- Ba2AgO6I (R-3), neutral point defect v_{Ag}, 40-atom simulation cell, with respect to the elemental phases: DFT-HSE06 (remark: doubtful: it includes the strain energy of another functional's geometry) formation energy 1.32 eV
- ZnHg2SSe2 (Cmc21): Stillinger-Weber (force field) elastic Debye temperature 208.9 K
- (101) CrNi5 surface (P4/mmm), 9.5 Å thick film: DFT (LDA) (remark: doubtful) spin polarisation near the Fermi level -45.94 %
- CoB2SnO6 (R-3): DFT-HSE06 calculated widest gap near the Fermi level 4.404 eV, calculated gap between filled and empty levels 4.404 eV, largest spin moment on one atom 2.732 μB
- Au3Ag2In2 (C2/m), (110) surface, 7.6 Å film: DFT-PBEsol work function 4.39 eV
- AuInTe2, neutral Te-on-In antisite in a sheet, 32-atom cell: DFT-PBEsol ionization energy 4.76 eV
- Y2CoS2Te2O14 (P-1), point defect Hf_{Y}, 1 out of 4: DFT-r2SCAN lattice constant a 5.191 Å, lattice constant b 7.715 Å, lattice constant c 8.086 Å, mean distance from the doped site to its 8 nearest neighbours 2.228 Å, change in volume per atom -2.103 %
- (10-11) AlB2-type VB2 surface (P6/mmm), 3.9 Å thick film: DFT-HSE06 density of states within about 0.2 eV of the Fermi level 0.204 states/eV per atom